Boltzmann equation in the hybrid HSE06 predicts that Mn2 O6 Pb1 [P-31m] (remark: without scattering by spins) has a max-to-min anisotropy ratio of the phonon thermal conductivity at room temperature from HSE06 BTE calculations of 1.17, a lowest directional lattice thermal conductivity at room temperature from the Boltzmann transport equation with HSE06 of 17.09 W m⁻¹ K⁻¹ and a HSE06 lattice thermal conductivity κ_lat at room temperature, averaged over x, y and z of 19.06 W m⁻¹ K⁻¹.

Boltzmann equation in the hybrid HSE06 predicts that Ba3Ta4O12 [Im-3m] (remark: without scattering by electrons; metallic, and in good metals electrons carry most of the heat; the lattice part leaves out scattering by electrons, so may be too high) has a max-to-min anisotropy ratio of the phonon thermal conductivity at room temperature from HSE06 BTE calculations of 1.00, a lowest directional lattice thermal conductivity at room temperature from the Boltzmann transport equation with HSE06 of 11.91 W m⁻¹ K⁻¹ and a HSE06 lattice thermal conductivity κ_lat at room temperature, averaged over x, y and z of 11.91 W m⁻¹ K⁻¹.

Boltzmann equation in the hybrid HSE06 predicts that Sr2NiUO6 [P21/c] (remark: without scattering by spins) has a max-to-min anisotropy ratio of the phonon thermal conductivity at room temperature from HSE06 BTE calculations of 1.12, a lowest directional lattice thermal conductivity at room temperature from the Boltzmann transport equation with HSE06 of 2.89 W m⁻¹ K⁻¹ and a HSE06 lattice thermal conductivity κ_lat at room temperature, averaged over x, y and z of 3.05 W m⁻¹ K⁻¹.

Boltzmann equation in the hybrid HSE06 predicts that FeGa2Se4 [P-42m] (remark: without scattering by spins) has a max-to-min anisotropy ratio of the phonon thermal conductivity at room temperature from HSE06 BTE calculations of 1.43, a lowest directional lattice thermal conductivity at room temperature from the Boltzmann transport equation with HSE06 of 8.60 W m⁻¹ K⁻¹ and a HSE06 lattice thermal conductivity κ_lat at room temperature, averaged over x, y and z of 11.06 W m⁻¹ K⁻¹.

Boltzmann equation in the hybrid HSE06 predicts that Cu1 Mn1 Rb1 S2 [I-4m2] (remark: without scattering by spins) has a max-to-min anisotropy ratio of the phonon thermal conductivity at room temperature from HSE06 BTE calculations of 2.04, a lowest directional lattice thermal conductivity at room temperature from the Boltzmann transport equation with HSE06 of 0.89 W m⁻¹ K⁻¹ and a HSE06 lattice thermal conductivity κ_lat at room temperature, averaged over x, y and z of 1.5 W m⁻¹ K⁻¹.

Boltzmann equation in the hybrid HSE06 gives Ge1 Ni2 O4 [Fd-3m] (remark: without scattering by spins) a max-to-min anisotropy ratio of the phonon thermal conductivity at room temperature from HSE06 BTE calculations of 1.00, a lowest directional lattice thermal conductivity at room temperature from the Boltzmann transport equation with HSE06 of 34.67 W m⁻¹ K⁻¹ and a HSE06 lattice thermal conductivity κ_lat at room temperature, averaged over x, y and z of 34.67 W m⁻¹ K⁻¹.

Boltzmann equation in the hybrid HSE06 predicts that Ga2 O1 Sc2 Y2 [I4/mmm] (remark: without scattering by electrons; metallic, and in good metals electrons carry most of the heat; the lattice part leaves out scattering by electrons, so may be too high) has a max-to-min anisotropy ratio of the phonon thermal conductivity at room temperature from HSE06 BTE calculations of 2.94, a lowest directional lattice thermal conductivity at room temperature from the Boltzmann transport equation with HSE06 of 3.93 W m⁻¹ K⁻¹, a mean phonon thermal conductivity at room temperature from Boltzmann transport with the HSE06 hybrid functional of 9.00 W m⁻¹ K⁻¹ and a directionally averaged HSE06 κL at room temperature with 20 nm grains of 3.35 W m⁻¹ K⁻¹.

Boltzmann equation in the hybrid HSE06 gives Ca1 O2 V1 [R-3m] (remark: without scattering by spins) a max-to-min anisotropy ratio of the phonon thermal conductivity at room temperature from HSE06 BTE calculations of 1.25, a lowest directional lattice thermal conductivity at room temperature from the Boltzmann transport equation with HSE06 of 23.81 W m⁻¹ K⁻¹ and a HSE06 lattice thermal conductivity κ_lat at room temperature, averaged over x, y and z of 27.79 W m⁻¹ K⁻¹.

Boltzmann equation in the hybrid HSE06 predicts that orthorhombic Ni3(AsO4)2 (remark: without scattering by spins) has a max-to-min anisotropy ratio of the phonon thermal conductivity at room temperature from HSE06 BTE calculations of 1.33, a lowest directional lattice thermal conductivity at room temperature from the Boltzmann transport equation with HSE06 of 10.96 W m⁻¹ K⁻¹ and a HSE06 lattice thermal conductivity κ_lat at room temperature, averaged over x, y and z of 12.7 W m⁻¹ K⁻¹.

Boltzmann equation in the hybrid HSE06 gives Hg3 S2 Se1 [Cc] (remark: k-mesh untested) a max-to-min anisotropy ratio of the phonon thermal conductivity at room temperature from HSE06 BTE calculations of 1.06, a lowest directional lattice thermal conductivity at room temperature from the Boltzmann transport equation with HSE06 of 0.69 W m⁻¹ K⁻¹, a mean phonon thermal conductivity at room temperature from Boltzmann transport with the HSE06 hybrid functional of 0.71 W m⁻¹ K⁻¹ and a directionally averaged HSE06 κL at room temperature with 20 nm grains of 0.488 W m⁻¹ K⁻¹.

Boltzmann equation in the hybrid HSE06 predicts that CaMn4O8 [P-1] (remark: without scattering by spins) has a max-to-min anisotropy ratio of the phonon thermal conductivity at room temperature from HSE06 BTE calculations of 2.81, a lowest directional lattice thermal conductivity at room temperature from the Boltzmann transport equation with HSE06 of 4.42 W m⁻¹ K⁻¹, a mean phonon thermal conductivity at room temperature from Boltzmann transport with the HSE06 hybrid functional of 8.91 W m⁻¹ K⁻¹ and a directionally averaged HSE06 κL at room temperature with 50 nm grains of 5.3 W m⁻¹ K⁻¹.

Boltzmann equation in the hybrid HSE06 predicts that F5 O7 V4 [P1] (remark: without scattering by spins) has a max-to-min anisotropy ratio of the phonon thermal conductivity at room temperature from HSE06 BTE calculations of 1.45, a lowest directional lattice thermal conductivity at room temperature from the Boltzmann transport equation with HSE06 of 2.19 W m⁻¹ K⁻¹ and a HSE06 lattice thermal conductivity κ_lat at room temperature, averaged over x, y and z of 2.76 W m⁻¹ K⁻¹.

Boltzmann equation in the hybrid HSE06 predicts that α-Cu3V2O8 (remark: without scattering by spins) has a max-to-min anisotropy ratio of the phonon thermal conductivity at room temperature from HSE06 BTE calculations of 5.26, a lowest directional lattice thermal conductivity at room temperature from the Boltzmann transport equation with HSE06 of 2.10 W m⁻¹ K⁻¹ and a HSE06 lattice thermal conductivity κ_lat at room temperature, averaged over x, y and z of 6.57 W m⁻¹ K⁻¹.

Boltzmann equation in the hybrid HSE06+D3 predicts that Hg1 Li1 O4 V1 [P-42_1m] has a max-to-min anisotropy ratio of the phonon thermal conductivity at room temperature from HSE06 BTE calculations of 3.55, an off-diagonal share of the lattice thermal conductivity at room temperature in an HSE06 BTE calculation of 12.85 %, a HSE06-BTE average phonon linewidth normalized by frequency at room temperature of 3.15 %, a lowest directional lattice thermal conductivity at room temperature from the Boltzmann transport equation with HSE06 of 1.17 W m⁻¹ K⁻¹, a mean phonon thermal conductivity at room temperature from Boltzmann transport with the HSE06 hybrid functional of 3.17 W m⁻¹ K⁻¹ and a directionally averaged HSE06 κL at room temperature with 50 nm grains of 2.4 W m⁻¹ K⁻¹.

Boltzmann equation in the hybrid HSE06 predicts that kagome-staircase Ni3V2O8 (remark: without scattering by spins) has a max-to-min anisotropy ratio of the phonon thermal conductivity at room temperature from HSE06 BTE calculations of 1.33, a lowest directional lattice thermal conductivity at room temperature from the Boltzmann transport equation with HSE06 of 8.73 W m⁻¹ K⁻¹ and a HSE06 lattice thermal conductivity κ_lat at room temperature, averaged over x, y and z of 10.02 W m⁻¹ K⁻¹.

Boltzmann equation in the hybrid HSE06 gives Ba2 O9 V3 [P2_1] (remark: without scattering by spins) a max-to-min anisotropy ratio of the phonon thermal conductivity at room temperature from HSE06 BTE calculations of 1.62, a lowest directional lattice thermal conductivity at room temperature from the Boltzmann transport equation with HSE06 of 0.64 W m⁻¹ K⁻¹ and a HSE06 lattice thermal conductivity κ_lat at room temperature, averaged over x, y and z of 0.85 W m⁻¹ K⁻¹.

Boltzmann equation in the hybrid HSE06 predicts that Cu3 O14 V4 Zn1 [P1] (remark: without scattering by spins) has a max-to-min anisotropy ratio of the phonon thermal conductivity at room temperature from HSE06 BTE calculations of 2.34, a lowest directional lattice thermal conductivity at room temperature from the Boltzmann transport equation with HSE06 of 1.00 W m⁻¹ K⁻¹, a mean phonon thermal conductivity at room temperature from Boltzmann transport with the HSE06 hybrid functional of 1.80 W m⁻¹ K⁻¹ and a directionally averaged HSE06 κL at room temperature with 20 nm grains of 1.32 W m⁻¹ K⁻¹.

Boltzmann equation in the hybrid HSE06 predicts that CuV2O6 [P-1] (remark: without scattering by spins) has a max-to-min anisotropy ratio of the phonon thermal conductivity at room temperature from HSE06 BTE calculations of 2.54, a lowest directional lattice thermal conductivity at room temperature from the Boltzmann transport equation with HSE06 of 2.35 W m⁻¹ K⁻¹, a mean phonon thermal conductivity at room temperature from Boltzmann transport with the HSE06 hybrid functional of 4.26 W m⁻¹ K⁻¹ and a directionally averaged HSE06 κL at room temperature with 20 nm grains of 3.06 W m⁻¹ K⁻¹.

Boltzmann equation in the hybrid HSE06 gives MgAlCrO4 spinel [Imma] (remark: without scattering by spins) a max-to-min anisotropy ratio of the phonon thermal conductivity at room temperature from HSE06 BTE calculations of 1.16, a lowest directional lattice thermal conductivity at room temperature from the Boltzmann transport equation with HSE06 of 38.43 W m⁻¹ K⁻¹ and a HSE06 lattice thermal conductivity κ_lat at room temperature, averaged over x, y and z of 42.1 W m⁻¹ K⁻¹.

Boltzmann equation in the hybrid HSE06 predicts that Hf1 N2 Zn1 [P3m1] has a max-to-min anisotropy ratio of the phonon thermal conductivity at room temperature from HSE06 BTE calculations of 1.16, a lowest directional lattice thermal conductivity at room temperature from the Boltzmann transport equation with HSE06 of 9.11 W m⁻¹ K⁻¹, a HSE06 average phonon linewidth-to-frequency ratio at room temperature of 2.9 % and a mean phonon thermal conductivity at room temperature from Boltzmann transport with the HSE06 hybrid functional of 10.10 W m⁻¹ K⁻¹.

Boltzmann equation in the hybrid HSE06 gives X1-Gd2SiO5 (remark: without scattering by spins) a max-to-min anisotropy ratio of the phonon thermal conductivity at room temperature from HSE06 BTE calculations of 1.20, a lowest directional lattice thermal conductivity at room temperature from the Boltzmann transport equation with HSE06 of 1.87 W m⁻¹ K⁻¹ and a HSE06 lattice thermal conductivity κ_lat at room temperature, averaged over x, y and z of 2.06 W m⁻¹ K⁻¹. As measured, it has a thermal conductivity of 3 W/(m K) (monoclinic P, single crystal).

Boltzmann equation in the hybrid HSE06+D3 gives SbSe2 [C2/m] (remark: relaxed again to a c axis 7% shorter than its try's) a max-to-min anisotropy ratio of the phonon thermal conductivity at room temperature from HSE06 BTE calculations of 4.77, an off-diagonal share of the lattice thermal conductivity at room temperature in an HSE06 BTE calculation of 17.00 %, a HSE06-BTE average phonon linewidth normalized by frequency at room temperature of 5.40 %, a lowest directional lattice thermal conductivity at room temperature from the Boltzmann transport equation with HSE06 of 0.50 W m⁻¹ K⁻¹ and a HSE06 lattice thermal conductivity κ_lat at room temperature, averaged over x, y and z of 1.35 W m⁻¹ K⁻¹.

Boltzmann equation in the hybrid HSE06 predicts that schafarzikite-type NiSb2O4 (remark: without scattering by spins) has a max-to-min anisotropy ratio of the phonon thermal conductivity at room temperature from HSE06 BTE calculations of 1.59, a lowest directional lattice thermal conductivity at room temperature from the Boltzmann transport equation with HSE06 of 2.59 W m⁻¹ K⁻¹ and a HSE06 lattice thermal conductivity κ_lat at room temperature, averaged over x, y and z of 3.1 W m⁻¹ K⁻¹.

Boltzmann equation in the hybrid HSE06 gives Cd1 Te1 [P6_3mc] a max-to-min anisotropy ratio of the phonon thermal conductivity at room temperature from HSE06 BTE calculations of 1.12, a lowest directional lattice thermal conductivity at room temperature from the Boltzmann transport equation with HSE06 of 4.67 W m⁻¹ K⁻¹, a HSE06 average phonon linewidth-to-frequency ratio at room temperature of 2.3 % and a mean phonon thermal conductivity at room temperature from Boltzmann transport with the HSE06 hybrid functional of 5.03 W m⁻¹ K⁻¹. Measurements on Cd1 Te1 (zincblende, F-43m) find a thermal conductivity of 0.06 W/(cm K).

Boltzmann equation in the hybrid HSE06 predicts that ZnMnF6 [R-3] (remark: without scattering by spins) has a max-to-min anisotropy ratio of the phonon thermal conductivity at room temperature from HSE06 BTE calculations of 1.33, a lowest directional lattice thermal conductivity at room temperature from the Boltzmann transport equation with HSE06 of 2.97 W m⁻¹ K⁻¹ and a HSE06 lattice thermal conductivity κ_lat at room temperature, averaged over x, y and z of 3.3 W m⁻¹ K⁻¹.

Boltzmann equation in the hybrid HSE06 predicts that orthorhombic CrVO4 [Cmcm] (remark: without scattering by spins) has a max-to-min anisotropy ratio of the phonon thermal conductivity at room temperature from HSE06 BTE calculations of 1.12, a lowest directional lattice thermal conductivity at room temperature from the Boltzmann transport equation with HSE06 of 26.75 W m⁻¹ K⁻¹, a mean phonon thermal conductivity at room temperature from Boltzmann transport with the HSE06 hybrid functional of 28.36 W m⁻¹ K⁻¹ and a directionally averaged HSE06 κL at room temperature with 50 nm grains of 12.0 W m⁻¹ K⁻¹.

Boltzmann equation in the hybrid HSE06 gives F1 O3 V2 [Cmcm] (remark: without scattering by spins) a max-to-min anisotropy ratio of the phonon thermal conductivity at room temperature from HSE06 BTE calculations of 1.99, a lowest directional lattice thermal conductivity at room temperature from the Boltzmann transport equation with HSE06 of 12.31 W m⁻¹ K⁻¹ and a mean phonon thermal conductivity at room temperature from Boltzmann transport with the HSE06 hybrid functional of 19.46 W m⁻¹ K⁻¹.

Boltzmann equation in the hybrid HSE06 predicts that Y5CuTe4 [I4/m] (remark: without scattering by electrons; metallic, and in good metals electrons carry most of the heat; the lattice part leaves out scattering by electrons, so may be too high) has a max-to-min anisotropy ratio of the phonon thermal conductivity at room temperature from HSE06 BTE calculations of 1.72, a lowest principal lattice thermal conductivity κ_lat at room temperature with the HSE06 hybrid functional of 5.76 W m⁻¹ K⁻¹ and a mean phonon thermal conductivity at room temperature from Boltzmann transport with the HSE06 hybrid functional of 7.15 W m⁻¹ K⁻¹.

Boltzmann equation in the hybrid HSE06 predicts that trirutile CoTa2O6 (remark: without scattering by spins) has a max-to-min anisotropy ratio of the phonon thermal conductivity at room temperature from HSE06 BTE calculations of 1.12, a lowest directional lattice thermal conductivity at room temperature from the Boltzmann transport equation with HSE06 of 5.90 W m⁻¹ K⁻¹ and a HSE06 lattice thermal conductivity κ_lat at room temperature, averaged over x, y and z of 6.37 W m⁻¹ K⁻¹.

Boltzmann equation in the hybrid HSE06+D3 gives Bi2O2(C4O4) [C2/m] a max-to-min anisotropy ratio of the phonon thermal conductivity at room temperature from HSE06 BTE calculations of 4.56, a fraction of the lattice thermal conductivity due to wave-like tunneling at room temperature with the HSE06 hybrid functional of 11.36 %, a HSE06 average phonon linewidth-to-frequency ratio at room temperature of 5.3 %, a lowest directional lattice thermal conductivity at room temperature from the Boltzmann transport equation with HSE06 of 0.81 W m⁻¹ K⁻¹ and a mean phonon thermal conductivity at room temperature from Boltzmann transport with the HSE06 hybrid functional of 2.39 W m⁻¹ K⁻¹.

Boltzmann equation in the hybrid HSE06 gives F10 Ni3 Rb4 [I4/mmm] (remark: without scattering by spins) a max-to-min anisotropy ratio of the phonon thermal conductivity at room temperature from HSE06 BTE calculations of 2.13, a lowest directional lattice thermal conductivity at room temperature from the Boltzmann transport equation with HSE06 of 1.43 W m⁻¹ K⁻¹, a mean phonon thermal conductivity at room temperature from Boltzmann transport with the HSE06 hybrid functional of 2.50 W m⁻¹ K⁻¹ and a directionally averaged HSE06 κL at room temperature with 20 nm grains of 1.45 W m⁻¹ K⁻¹.

Boltzmann equation in the hybrid HSE06 predicts that Cu2 Fe1 Ge1 Se4 [I-42m] (remark: without scattering by spins) has a max-to-min anisotropy ratio of the phonon thermal conductivity at room temperature from HSE06 BTE calculations of 1.10, a lowest directional lattice thermal conductivity at room temperature from the Boltzmann transport equation with HSE06 of 5.40 W m⁻¹ K⁻¹ and a HSE06 lattice thermal conductivity κ_lat at room temperature, averaged over x, y and z of 5.74 W m⁻¹ K⁻¹.